Relaxed structures from a DFT study of S on C's site next to a vacancy of Si in SiC (P63mc)

They can include metastable forms and reference structures, such as a clean host or a free molecule. Learned potentials proposed many of the starting structures, and made any amorphous part.

A periodic cell (C79SSi79, charge -1, net moment 1 μB), relaxed in HSE06:
159
Lattice="-6.1558 10.6622 0 7.6948 -2.6655 -10.0772 -12.3116 -5.3311 0" pbc="T T T"
Si -4.605 -2.662 -10.072
Si -1.546 -2.661 -10.073
Si 1.534 -2.665 -10.075
Si -6.146 0.002 -10.073
Si -0.017 0.008 -10.064
Si 3.073 0.002 -10.076
Si 1.532 2.674 -10.07
Si -3.078 5.319 -10.07
Si 0.006 5.323 -10.071
Si -3.077 0.001 -10.013
Si -1.539 2.664 -10.011
C -4.8 2.767 -8.262
C -6.162 -5.344 -8.191
C -3.074 -5.332 -8.191
C -7.687 -2.673 -8.19
C -4.635 -2.698 -8.186
C -1.524 -2.678 -8.186
C 1.542 -2.662 -8.188
C 4.616 -2.664 -8.191
C -3.098 -0.128 -8.224
C -9.231 0 -8.19
C -6.158 -0.012 -8.185
C -0.007 0.006 -8.182
C 3.077 -0.002 -8.189
C -10.772 2.678 -8.193
C -7.712 2.662 -8.189
C -1.434 2.747 -8.222
C 1.565 2.663 -8.185
C -6.155 5.338 -8.188
C -3.07 5.338 -8.183
C 0.017 5.368 -8.186
Si -4.613 -6.215 -7.563
Si -6.155 -3.568 -7.565
Si -0.002 -3.55 -7.567
Si -3.075 -3.549 -7.569
Si -7.69 -0.894 -7.565
Si -4.579 -0.89 -7.59
Si -1.589 -0.864 -7.593
Si 1.523 -0.879 -7.565
Si 4.612 -0.893 -7.562
Si -9.243 1.776 -7.564
Si -6.165 1.759 -7.564
Si -0.04 1.812 -7.592
Si 3.083 1.779 -7.566
Si -7.691 4.441 -7.564
Si -1.519 4.411 -7.591
Si 1.536 4.442 -7.569
Si -4.604 4.451 -7.564
Si -3.076 7.107 -7.563
Si 0.007 7.119 -7.565
S -3.086 1.782 -5.953
C -7.697 -6.223 -5.665
C -9.223 -3.557 -5.667
C -6.161 -3.569 -5.666
C -3.076 -3.558 -5.666
C -10.769 -0.886 -5.667
C -7.695 -0.892 -5.668
C -4.636 -0.92 -5.665
C -1.529 -0.906 -5.667
C 1.538 -0.887 -5.667
C -12.308 1.792 -5.666
C -9.245 1.776 -5.667
C -6.185 1.771 -5.658
C 0.026 1.78 -5.666
C -10.771 4.445 -5.667
C -7.695 4.442 -5.664
C -4.623 4.465 -5.659
C -1.522 4.475 -5.667
C -6.151 7.11 -5.667
C -3.077 7.111 -5.665
Si -6.157 -5.339 -5.038
Si -10.751 -2.664 -5.046
Si -7.69 -2.669 -5.043
Si -4.626 -2.691 -5.042
Si -1.532 -2.677 -5.045
Si -3.086 -0.166 -5.003
Si -12.297 0.023 -5.044
Si -9.232 -0.001 -5.043
Si -6.16 -0.013 -5.037
Si 0.001 0.002 -5.047
Si 3.078 -0.001 -5.045
Si -10.774 2.672 -5.036
Si -7.722 2.667 -5.035
Si -4.757 2.744 -4.986
Si -1.397 2.756 -5.005
Si -9.235 5.331 -5.038
Si -6.166 5.348 -5.039
Si -3.069 5.34 -5.038
Si -4.615 8 -5.043
Si -1.539 7.998 -5.04
C -9.234 -5.333 -3.157
C -10.766 -2.663 -3.153
C -7.691 -2.666 -3.156
C -4.617 -2.673 -3.15
C -12.308 0.003 -3.156
C -9.229 -0.001 -3.158
C 0.003 0 -3.155
C -13.85 2.665 -3.152
C -10.771 2.666 -3.152
C -12.31 5.326 -3.151
C -9.231 5.33 -3.152
C -6.155 5.332 -3.154
C -3.076 5.334 -3.15
C -7.693 7.997 -3.156
C -4.616 7.997 -3.153
C -6.158 -0.003 -3.149
C -3.08 -0.007 -3.144
C -7.701 2.668 -3.147
C -4.627 2.671 -3.134
C -1.533 2.67 -3.145
Si -10.768 -4.442 -2.522
Si -7.694 -4.444 -2.525
Si -12.295 -1.767 -2.509
Si -9.227 -1.775 -2.518
Si -6.154 -1.783 -2.515
Si -3.078 -1.796 -2.505
Si -13.844 0.891 -2.515
Si -10.767 0.888 -2.516
Si -7.698 0.89 -2.513
Si -4.626 0.882 -2.516
Si -1.531 0.884 -2.522
Si -12.307 3.549 -2.509
Si -15.387 3.553 -2.518
Si -9.241 3.558 -2.496
Si -6.175 3.564 -2.498
Si -3.077 3.564 -2.517
Si -10.769 6.212 -2.507
Si -7.694 6.221 -2.513
Si -4.618 6.222 -2.516
Si -6.155 8.884 -2.519
C -10.771 -4.442 -0.629
C -12.31 -1.78 -0.623
C -9.229 -1.778 -0.627
C -6.153 -1.777 -0.623
C -13.846 0.887 -0.624
C -10.77 0.881 -0.646
C -7.695 0.891 -0.622
C -4.617 0.889 -0.626
C -1.541 0.887 -0.631
C -12.309 3.548 -0.626
C -15.387 3.553 -0.626
C -9.238 3.557 -0.616
C -6.16 3.557 -0.616
C -3.078 3.552 -0.627
C -13.854 6.221 -0.641
C -10.768 6.218 -0.624
C -7.688 6.224 -0.644
C -4.613 6.219 -0.626
C -9.233 8.881 -0.619
C -6.153 8.888 -0.628
Si -10.767 -2.665 -0.001
Si -7.693 -2.67 -0.001
Si -15.385 0.002 0
Si -3.079 -0.004 0
Si 0.003 0 -0.003
Si -16.925 2.666 -0.001
Si -1.538 2.663 -0.001
Si -15.385 5.331 -0.003
Si -12.298 5.321 -0.01

A periodic cell (C79SSi79, net moment 2 μB), relaxed in HSE06:
159
Lattice="-6.1558 10.6622 0 7.6948 -2.6655 -10.0772 -12.3116 -5.3311 0" pbc="T T T"
Si -0.002 -5.328 -10.072
Si 1.538 -2.647 -10.072
Si 4.626 -2.636 -10.075
Si -6.179 -0.026 -10.075
Si -3.086 -0.01 -10.06
Si 0.007 0.01 -10.061
Si 1.538 2.657 -10.06
Si 4.616 2.659 -10.076
Si 0.004 5.343 -10.058
Si 3.068 5.325 -10.076
Si -4.755 2.571 -10.01
Si -3.064 5.495 -10.008
C -6.157 -5.33 -8.19
C -3.076 -5.33 -8.194
C -7.696 -2.668 -8.187
C -4.619 -2.666 -8.189
C -1.537 -2.662 -8.191
C 1.541 -2.662 -8.185
C 4.616 -2.661 -8.187
C -9.237 -0.001 -8.187
C -6.162 -0.005 -8.188
C -3.083 -0.001 -8.183
C 0.002 0.002 -8.181
C 3.076 0.002 -8.187
C -10.775 2.668 -8.19
C -7.699 2.661 -8.191
C -4.629 2.657 -8.168
C 1.54 2.664 -8.179
C -6.153 5.332 -8.191
C -3.076 5.344 -8.165
C -0.001 5.336 -8.18
C -1.532 2.662 -8.059
Si -4.618 -6.219 -7.567
Si -6.158 -3.553 -7.562
Si -3.076 -3.551 -7.568
Si 0 -3.549 -7.559
Si -7.701 -0.893 -7.555
Si -4.616 -0.886 -7.56
Si -1.537 -0.88 -7.56
Si 1.533 -0.881 -7.553
Si 4.613 -0.885 -7.561
Si -9.24 1.774 -7.559
Si -3.037 1.787 -7.562
Si -0.029 1.795 -7.564
Si 3.072 1.779 -7.554
Si -7.693 4.44 -7.568
Si -4.618 4.443 -7.554
Si -1.526 4.403 -7.56
Si 1.533 4.438 -7.555
Si -0.002 7.106 -7.556
Si -6.168 1.766 -7.541
Si -3.078 7.123 -7.536
C -7.7 -6.222 -5.667
C -9.23 -3.555 -5.658
C -6.156 -3.554 -5.666
C -3.075 -3.553 -5.674
C -10.775 -0.889 -5.658
C -7.697 -0.89 -5.659
C -4.619 -0.885 -5.667
C -1.539 -0.882 -5.665
C 1.539 -0.891 -5.658
C -12.315 1.78 -5.664
C -9.236 1.777 -5.665
C -6.159 1.772 -5.658
C -3.094 1.769 -5.651
C -10.771 4.443 -5.673
C -7.684 4.436 -5.681
C -4.611 4.439 -5.666
C -6.156 7.108 -5.666
C -3.081 7.113 -5.652
C 0.02 1.768 -5.646
C -1.539 4.462 -5.649
Si -6.163 -5.337 -5.068
Si -4.614 -2.656 -5.068
Si -1.536 2.665 -5.066
Si -9.217 5.324 -5.076
Si -7.696 -2.666 -5.04
Si -1.537 -2.656 -5.05
Si -9.238 -0.001 -5.038
Si -6.158 -0.002 -5.038
Si -3.079 0.006 -5.04
Si 0.003 0.006 -5.036
Si 3.074 0 -5.04
Si -10.778 2.663 -5.048
Si -7.694 2.662 -5.046
Si -4.615 2.66 -5.036
Si 1.537 2.662 -5.035
Si -6.148 5.328 -5.049
Si -3.072 5.331 -5.035
Si -0.004 5.332 -5.036
Si -4.62 7.999 -5.034
Si -1.541 7.995 -5.038
C -4.614 -2.654 -3.17
C -10.781 2.664 -3.164
C -7.688 2.665 -3.165
C -1.539 2.667 -3.158
C -12.322 5.322 -3.17
C -9.217 5.321 -3.188
C -6.152 5.326 -3.167
C -7.697 8.004 -3.165
C -9.234 -5.333 -3.149
C -10.768 -2.662 -3.144
C -7.692 -2.666 -3.145
C -12.31 0.002 -3.146
C -9.232 0.003 -3.147
C -6.154 -0.001 -3.149
C -3.078 0.001 -3.148
C 0 -0.002 -3.145
C -13.856 2.664 -3.149
C -4.62 2.668 -3.147
C -3.083 5.331 -3.147
C -4.623 7.994 -3.146
Si -10.766 6.215 -2.707
Si -10.776 -4.44 -2.521
Si -7.7 -4.443 -2.526
Si -12.314 -1.778 -2.523
Si -9.235 -1.773 -2.517
Si -6.156 -1.773 -2.525
Si -3.068 -1.769 -2.527
Si -13.853 0.882 -2.52
Si -10.774 0.889 -2.517
Si -7.694 0.894 -2.517
Si -4.615 0.893 -2.52
Si -1.537 0.895 -2.525
Si -15.396 3.55 -2.519
Si -12.316 3.541 -2.528
Si -9.232 3.542 -2.539
Si -6.158 3.557 -2.519
Si -3.076 3.553 -2.522
Si -7.682 6.225 -2.54
Si -4.621 6.216 -2.514
Si -6.159 8.887 -2.515
C -9.238 3.351 -0.7
C -7.52 6.325 -0.7
C -10.774 -4.437 -0.625
C -12.312 -1.78 -0.626
C -9.227 -1.775 -0.623
C -6.155 -1.771 -0.626
C -13.854 0.876 -0.625
C -10.783 0.876 -0.622
C -7.686 0.885 -0.623
C -4.616 0.894 -0.623
C -1.534 0.899 -0.626
C -15.397 3.55 -0.624
C -12.334 3.528 -0.627
C -6.156 3.556 -0.625
C -3.078 3.552 -0.625
S -10.549 6.088 -0.553
C -13.862 6.217 -0.626
C -4.607 6.214 -0.62
C -9.223 8.914 -0.626
C -6.154 8.902 -0.62
Si -12.312 -5.322 0
Si -10.772 -2.661 -0.004
Si -12.315 -0.008 -0.001
Si -9.231 0.006 -0.001
Si -4.619 2.672 0
Si -1.539 2.671 -0.003
Si -15.412 5.323 0.001

A periodic cell (C79SSi79, charge -2), relaxed in HSE06:
159
Lattice="-6.1558 10.6622 0 7.6948 -2.6655 -10.0772 -12.3116 -5.3311 0" pbc="T T T"
Si 0.005 -5.33 -10.074
Si 1.541 -2.655 -10.075
Si -4.724 2.574 -10.02
Si -3.051 5.464 -10.016
C -6.16 -5.33 -8.19
C -3.077 -5.329 -8.196
C -7.697 -2.669 -8.185
C -4.622 -2.67 -8.188
C -1.537 -2.661 -8.192
C 1.541 -2.66 -8.185
C 4.615 -2.66 -8.188
C -9.238 -0.001 -8.187
C -6.162 -0.006 -8.188
C -3.083 -0.001 -8.192
C -0.006 0.008 -8.195
C 3.072 0.004 -8.19
C -10.775 2.672 -8.19
C -7.699 2.661 -8.192
C -4.633 2.656 -8.168
C 1.53 2.67 -8.191
C -6.153 5.332 -8.192
C -3.077 5.349 -8.164
C -0.001 5.336 -8.189
C -1.556 2.676 -8.007
Si -4.618 -6.218 -7.565
Si -6.16 -3.553 -7.561
Si -3.074 -3.548 -7.568
Si -0.001 -3.546 -7.56
Si -7.703 -0.892 -7.558
Si -4.608 -0.884 -7.567
Si -1.539 -0.869 -7.569
Si 1.52 -0.872 -7.565
Si 4.608 -0.884 -7.563
Si -9.242 1.773 -7.56
Si -3.036 1.788 -7.556
Si -0.049 1.807 -7.581
Si 3.057 1.786 -7.566
Si -7.693 4.441 -7.568
Si -4.614 4.441 -7.555
Si -1.528 4.402 -7.553
Si 1.524 4.436 -7.564
Si -0.003 7.098 -7.565
Si -6.165 1.767 -7.544
Si -3.08 7.122 -7.539
C -7.699 -6.22 -5.666
C -9.232 -3.553 -5.662
C -6.156 -3.556 -5.663
C -3.074 -3.554 -5.678
C -10.776 -0.886 -5.658
C -7.698 -0.89 -5.66
C -4.621 -0.891 -5.667
C -1.54 -0.88 -5.669
C 1.537 -0.889 -5.663
C -12.315 1.782 -5.67
C -9.238 1.778 -5.667
C -6.162 1.77 -5.661
C -10.77 4.445 -5.676
C -7.684 4.436 -5.685
C -4.611 4.439 -5.666
C -6.157 7.108 -5.667
C -3.084 7.116 -5.651
C -3.108 1.761 -5.641
C 0.022 1.767 -5.648
C -1.539 4.478 -5.638
Si -6.158 -5.338 -5.059
Si -4.611 -2.662 -5.06
Si -1.54 2.668 -5.087
Si -9.215 5.324 -5.059
Si -7.698 -2.667 -5.041
Si -1.54 -2.654 -5.044
Si -12.317 0.006 -5.031
Si -9.241 0.002 -5.035
Si -6.157 -0.003 -5.036
Si -3.082 0.004 -5.036
Si 0.001 0.01 -5.037
Si 3.072 0.002 -5.043
Si -10.78 2.666 -5.043
Si -7.694 2.664 -5.039
Si -4.618 2.657 -5.03
Si 1.534 2.663 -5.038
Si -6.15 5.327 -5.042
Si -3.073 5.334 -5.028
Si -4.624 8 -5.033
Si -1.54 7.994 -5.038
C -4.611 -2.664 -3.162
C -10.786 2.665 -3.171
C -7.684 2.665 -3.172
C -1.54 2.667 -3.165
C -12.314 5.324 -3.161
C -9.205 5.314 -3.198
C -6.152 5.323 -3.174
C -7.701 8.008 -3.172
C -9.232 -5.333 -3.15
C -10.766 -2.66 -3.144
C -7.691 -2.666 -3.145
C -12.307 0.003 -3.142
C -9.231 0.007 -3.146
C -6.153 -0.004 -3.148
C -3.079 -0.002 -3.145
C 0.001 -0.002 -3.145
C -13.857 2.664 -3.15
C -4.621 2.668 -3.144
C -3.086 5.334 -3.142
C -4.626 7.995 -3.144
Si -10.735 6.197 -2.679
Si -10.776 -4.439 -2.521
Si -7.693 -4.445 -2.523
Si -12.317 -1.777 -2.525
Si -9.233 -1.768 -2.515
Si -6.149 -1.778 -2.521
Si -3.064 -1.776 -2.521
Si -13.853 0.881 -2.517
Si -10.771 0.899 -2.503
Si -7.693 0.904 -2.506
Si -4.615 0.893 -2.517
Si -1.537 0.895 -2.526
Si -15.399 3.547 -2.518
Si -12.309 3.539 -2.523
Si -9.231 3.53 -2.484
Si -6.165 3.562 -2.516
Si -3.078 3.553 -2.523
Si -7.673 6.229 -2.485
Si -4.633 6.212 -2.501
Si -6.168 8.881 -2.504
C -9.25 3.368 -0.712
C -7.544 6.327 -0.711
C -10.766 -4.429 -0.626
C -12.317 -1.79 -0.626
C -9.223 -1.775 -0.622
C -6.145 -1.782 -0.624
C -13.848 0.873 -0.623
C -10.796 0.855 -0.614
C -7.669 0.874 -0.618
C -4.613 0.894 -0.622
C -1.534 0.898 -0.627
C -15.394 3.549 -0.623
C -12.33 3.522 -0.628
C -6.162 3.56 -0.629
C -3.079 3.55 -0.625
C -13.855 6.215 -0.625
C -4.593 6.209 -0.613
C -9.217 8.912 -0.625
C -6.145 8.927 -0.614
S -10.492 6.053 -0.511
Si -12.305 -5.318 -0.002
Si -10.768 -2.658 -0.007
Si -12.313 -0.016 -0.002
Si -9.226 0.015 -0.007
Si -3.068 0.019 -0.002
Si -13.863 2.641 -0.002
Si -10.728 2.664 -0.018
Si -7.742 2.702 -0.024
Si -4.637 2.68 -0.007
Si -1.544 2.666 -0.005
Si -15.405 5.323 -0.002
Si -3.08 5.328 -0.002
Si -6.21 5.359 -0.022
Si -7.673 7.958 -0.017
Si -4.632 7.987 -0.005
